Hf2CuPd (No. 25) (superlattice with 3/3 periodicity) was studied in DFT (r2SCAN), where its mean distance from Cu to its 14 nearest neighbours equals 2.940 Å.